DFT results

[r2SCAN+rVV10 with HSE06 band edges] GaAlSb2 (P-4m2), Si_i defect, ordered alloy, elemental reference states for all atomic chemical potentials (remark: a lower state may be missing; not checked against measurements): midgap formation energy = 3.11 eV, favored charge state for the Fermi level at the gap center = 2 e
[r2SCAN with HSE06 band edges] InAl3P4 (P-43m), Ir_In defect, ordered alloy, elemental reference states for all atomic chemical potentials (remark: not checked against measurements): midgap formation energy = 2.04 eV, favored charge state for the Fermi level at the gap center = 0.00 e
[r2SCAN with HSE06 band edges] Zn2SnO4 (dizinc stannate) (P4122), Se_O defect, Wyckoff site 8d, coordinated by 3 Zn and 1 Sn at an average distance of 2.04 Å, chemical potentials fixed at their pure-element values (remark: not checked against measurements): midgap formation energy = 3.75 eV, favored charge state for the Fermi level at the gap center = 0.00 e
[rev-vdW-DF2 with HSE06 band edges] Si₂CN₄ (Aea2, no. 41), Er substituting for C, atoms exchanged with reservoirs of the pure elements (remark: not converged with the cell's size; the guest's 4f shell is frozen; not checked against measurements): midgap formation energy = 0.43 eV, favored charge state for the Fermi level at the gap center = -1 e
[rev-vdW-DF2 with HSE06 band edges] rhombohedral barium metatitanate, Li_Ba defect, atoms exchanged with reservoirs of the pure elements (remark: not checked against measurements): midgap formation energy = 3.95 eV, favored charge state for the Fermi level at the gap center = -1 e
[r2SCAN+rVV10 with HSE06 band edges] rhombohedral dibismuth triselenide (R-3m), Si_i defect, atoms exchanged with reservoirs of the pure elements (remark: a lower state may be missing; not checked against measurements): midgap formation energy = 0.13 eV, favored charge state for the Fermi level at the gap center = 4 e
[HSE06] MgZnSe2 (P-4m2), Ru_Zn defect, ordered alloy, elemental reference states for all atomic chemical potentials (remark: a hybrid suits this metal reservoir poorly; not checked against measurements): midgap formation energy = 2.80 eV, favored charge state for the Fermi level at the gap center = 0.00 e, defect formation energy ΔHD,q (q = +2, EF = EV) = 1.44 eV, defect formation energy ΔHD,q (q = +1, EF = EV) = 1.88 eV, defect formation energy ΔHD,q (q = 0, EF = EV) = 2.80 eV, defect formation energy ΔHD,q (q = -1, EF = EV) = 5.08 eV
[r2SCAN+rVV10 with HSE06 band edges] Al4Sb3As (P-43m), N_Sb defect, ordered alloy, elemental reference states for all atomic chemical potentials (remark: not checked against measurements): midgap formation energy = 0.04 eV, favored charge state for the Fermi level at the gap center = 0.00 e
[r2SCAN with HSE06 band edges] MgZn7Se8 (F-43m), Co_Mg defect, ordered alloy, elemental reference states for all atomic chemical potentials (remark: not checked against measurements): midgap formation energy = 2.17 eV, favored charge state for the Fermi level at the gap center = 0.00 e
[rev-vdW-DF2 with HSE06 band edges] BiSbTe3 (P2/m), Li_Sb defect, ordered alloy, elemental reference states for all atomic chemical potentials (remark: an unsure finite-size correction; not checked against measurements): midgap formation energy = -1.16 eV, favored charge state for the Fermi level at the gap center = -2 e
[r2SCAN+rVV10 with HSE06 band edges] stibnite Sb2S3 (Pnma), Si on Sb's site, on the 4c site with 5 S neighbours at a mean 2.70 Å, with the pure elements as reservoirs (remark: not checked against measurements): midgap formation energy = -0.20 eV, favored charge state for the Fermi level at the gap center = 1 e
[HSE06] Ga3AlP4 (P-43m), Cr_Ga defect, ordered alloy, elemental reference states for all atomic chemical potentials (remark: a hybrid suits this metal reservoir poorly; not checked against measurements): midgap formation energy = 1.44 eV, favored charge state for the Fermi level at the gap center = -1 e, defect formation energy ΔHD,q (q = +1, EF = EV) = 1.20 eV, defect formation energy ΔHD,q (q = 0, EF = EV) = 1.62 eV, defect formation energy ΔHD,q (q = -1, EF = EV) = 2.59 eV, defect formation energy ΔHD,q (q = -2, EF = EV) = 4.64 eV
[HSE06] Ga7AlAs8 (F-43m), P_As defect, site 16e of an ordered alloy, neighbours 1×Al and 3×Ga, ⟨d⟩ = 2.45 Å, all Δμ = 0 (elemental references) (remark: not checked against measurements): midgap formation energy = -0.13 eV, favored charge state for the Fermi level at the gap center = 0.00 e, defect formation energy ΔHD,q (q = 0, EF = EV) = -0.13 eV
[r2SCAN with HSE06 band edges] InAl3As4 (P-43m), H_i defect, ordered alloy, elemental reference states for all atomic chemical potentials (remark: a lower state may be missing; not checked against measurements): midgap formation energy = 1.29 eV, favored charge state for the Fermi level at the gap center = -1 e
[HSE06] Zn4SeS3 (P-43m), Sn_S defect, ordered alloy, elemental reference states for all atomic chemical potentials (remark: not checked against measurements): midgap formation energy = 4.76 eV, favored charge state for the Fermi level at the gap center = 0.00 e, defect formation energy ΔHD,q (q = +4, EF = EV) = 1.43 eV, defect formation energy ΔHD,q (q = +2, EF = EV) = 2.62 eV, defect formation energy ΔHD,q (q = +1, EF = EV) = 3.44 eV, defect formation energy ΔHD,q (q = 0, EF = EV) = 4.76 eV
[HSE06] MgZnO2 (Pmc21), Pd_i defect, ordered alloy, elemental reference states for all atomic chemical potentials (remark: a lower state may be missing; a hybrid suits this metal reservoir poorly; not checked against measurements): midgap formation energy = 3.84 eV, favored charge state for the Fermi level at the gap center = 1 e, defect formation energy ΔHD,q (q = +3, EF = EV) = 0.27 eV, defect formation energy ΔHD,q (q = +2, EF = EV) = 0.59 eV, defect formation energy ΔHD,q (q = +1, EF = EV) = 1.90 eV, defect formation energy ΔHD,q (q = 0, EF = EV) = 4.08 eV
[r2SCAN with HSE06 band edges] InAlP2 (P-4m2), B on Al's site, with the pure elements as reservoirs (remark: not checked against measurements): midgap formation energy = 2.28 eV, favored charge state for the Fermi level at the gap center = 0.00 e
[r2SCAN with HSE06 band edges] B-ditantalum pentoxide, Co_Ta defect, atoms exchanged with reservoirs of the pure elements (remark: not checked against measurements): midgap formation energy = 8.16 eV, favored charge state for the Fermi level at the gap center = -2 e
[rev-vdW-DF2 with HSE06 band edges] zinc-blende cadmium(II) telluride (F-43m), Sc_Cd defect, atoms exchanged with reservoirs of the pure elements (remark: not checked against measurements): midgap formation energy = -1.35 eV, favored charge state for the Fermi level at the gap center = 1 e
[r2SCAN+rVV10 with HSE06 band edges] Al2SbAs (P-4m2), Sn_Sb defect, ordered alloy, elemental reference states for all atomic chemical potentials (remark: not checked against measurements): midgap formation energy = 1.49 eV, favored charge state for the Fermi level at the gap center = -1 e
[HSE06] Bi3SbTe6 (R-3m), F_i defect, ordered alloy, elemental reference states for all atomic chemical potentials (remark: a lower state may be missing; not checked against measurements): midgap formation energy = -2.07 eV, favored charge state for the Fermi level at the gap center = -1 e, defect formation energy ΔHD,q (q = +1, EF = EV) = -2.01 eV, defect formation energy ΔHD,q (q = -1, EF = EV) = -1.71 eV
[HSE06] luzonite-type Ga3AlAs4, Mo_Al defect, ordered alloy, elemental reference states for all atomic chemical potentials (remark: a hybrid suits this metal reservoir poorly; not checked against measurements): midgap formation energy = 3.05 eV, favored charge state for the Fermi level at the gap center = 1 e, defect formation energy ΔHD,q (q = +1, EF = EV) = 2.21 eV, defect formation energy ΔHD,q (q = 0, EF = EV) = 3.10 eV, defect formation energy ΔHD,q (q = -1, EF = EV) = 4.45 eV
[r2SCAN with HSE06 band edges] α-quartz germanium(IV) oxide, Br_O defect, atoms exchanged with reservoirs of the pure elements (remark: not converged with the cell's size; not checked against measurements): midgap formation energy = 2.57 eV, favored charge state for the Fermi level at the gap center = 1 e
[r2SCAN with HSE06 band edges] Cu2O (red copper oxide) (Pn-3m), C_Cu defect, atoms exchanged with reservoirs of the pure elements (remark: not checked against measurements): midgap formation energy = 2.92 eV, favored charge state for the Fermi level at the gap center = -1 e